r2SCAN gives the calcium nickel oxide CaNi2O4 (space group P2/c, No. 13) a magnetization M of 0.00 μB per atom. r2SCAN predicts that the Mn-Fe-Co-Ga compound Mn3Fe4Co8Ga (space group Pm-3m, No. 221) has a magnetization M of 2.03 μB per atom. r2SCAN gives the samarium molybdenum oxide SmMoO3 (space group Pnma, No. 62) (remark: 4f moments left out) a magnetization M of 0.00 μB per atom. r2SCAN gives the Mg-Cu-Cd compound MgCu5Cd4 (space group P4/mmm, No. 123) a magnetization M of 0.00 μB per atom. r2SCAN+rVV10 gives Na2MgSiS4 (space group Pc, No. 7) a magnetization M of 0.00 μB per atom. r2SCAN+rVV10 predicts that Na2GeICl3 (space group Imm2, No. 44) has a magnetization M of 0.00 μB per atom. r2SCAN predicts that SrC2 (space group Cmce) has a magnetization M of 0.00 μB per atom. r2SCAN+rVV10 gives the cesium indium antimonide Cs3In2Sb3 (space group Cmcm, No. 63) a magnetization M of 0.00 μB per atom. r2SCAN gives V2CH (space group P-3m1, No. 164) a magnetization M of 0.00 μB per atom. r2SCAN+rVV10 gives Rb5PdO2Te (space group P4/mmm, No. 123) a magnetization M of 0.00 μB per atom. r2SCAN+rVV10 predicts that the silver bismuth telluride AgBi4Te2 (space group P-3m1, No. 164) has a magnetization M of 0.00 μB per atom. HSE06 gives the gallium aluminum oxide Ga5Al3O12 (space group P1, No. 1) a magnetization M of 0.00 μB per atom.